Calculated properties

Q: What does transition-state theory on optB88-vdW//r²SCAN+rVV10 (no better than guessing on published processes) give for the initial uptake of HfCl4 after the inhibitor bis(dimethylamino)dimethylsilane (100 Pa; a layer with a one-molecule gap in each cell wherever it stays) on TiN(111) having a complete layer of O at the next N positions with H on one O in three, as against amorphous SiO2 with 4.1 OH/nm² (under 10 Pa of precursor) (remark: r2SCAN+rVV10 missed its lab check on sticking probabilities; first steps on ideal surfaces, not a film's selectivity; one patch of a glass that a learned potential made; the slab has a lower form; this approach missed its lab check on selectivity; uptake on SiO2 may be too high; uptake on oxidised TiN is rough)?
A: The log10 of the uptake rate on oxidised TiN over that on SiO2 (150 °C) is 0.1, the log10 of the uptake rate on oxidised TiN over that on SiO2 (250 °C) is 0.5 and the log10 of the uptake rate on oxidised TiN over that on SiO2 (350 °C) is 1.0.